DFT results

With r²SCAN+rVV10, we obtain for the reaction HfCl4 → HfCl3* + Cl* at a full inhibitor layer of 1,2-ethanedithiol (bound by ethanedithiol + OH* → C2H5S2* + H2O; 3.3 per nm²), less one molecule per cell, on non-crystalline HfO2 with 6.7 surface OH groups per square nanometer (1.19 nm² cell) (remark: not checked against measurements; one patch of a glass that a learned potential made; the inhibitors move aside, over an unknown barrier) a reaction energy with the products still adsorbed, referenced to the separated reactants of -1.39 eV.
Calculations on the reaction MoO2Cl2 → MoO2Cl* + Cl* at a full inhibitor layer of 1,3-diisopropylimidazol-2-ylidene (bound by IiPr → C9H15N2* + ½ H2; 1.7 per nm²) on bare TiN(100) surface (1.78 nm² cell, gas at 10 Pa) with transition-state theory on optB88-vdW//r²SCAN+rVV10 (remark: not checked against measurements; from a constrained structure, not a true saddle; its electronic state is in doubt; the product can fall back, so it assumes a further step that takes 1 s; with estimated vibrations) yield a log10 of the site-normalised net rate (s⁻¹) at 250 °C, parallel reactions not considered of -3.6, a log10 of the site-normalised net rate (s⁻¹) at 400 °C, parallel reactions not considered of -2.6 and a log10 of the site-normalised net rate (s⁻¹) at 550 °C, parallel reactions not considered of -1.9.